DFT results

At the r2SCAN level, AcSr2NaO4 (P2/m) shows an electron effective mass m_n* (density of states) of 0.77 mₑ, an effective density of states at the conduction band edge at 300 K of 1.7e+19 cm⁻³, an energy distance from the lowest conduction band to the next of 0.67 eV, a hole effective mass of 1.2 mₑ, a m_dh* of 3.9 mₑ and an effective density of states in the valence band at 300 K of 1.9e+20 cm⁻³.
According to r2SCAN, Sn2Ni2Y (C2/m) has a formation energy of -0.47 eV per atom.
According to r2SCAN, Cu2Hf4S (C2/m) has a formation energy of -0.53 eV per atom.
At the r2SCAN level, PdPtCu2 (P4/mmm) shows a bandgap calculated with spin–orbit coupling (SOC) of 0.00 eV.
According to r2SCAN shifted to the HSE06 gap, GdYAg2O4 (P-3m1) has an ordinary index n_o at 589 nm (E ⊥ c) of 2.20 and a refractive index along the c axis at 589 nm of 2.10.
According to r2SCAN, CoLa2Sr (R-3m) has a net spin moment of 0.07 μB/atom.
At the r2SCAN level, CrNiPt (Imm2) shows a net spin moment of 0.00 μB/atom.
According to r2SCAN+U, Mn3GdBa4O12 (R-3m) has a saturation magnetisation μ_0M_s of 0.37 T and a Fermi-level spin polarization of 97 %.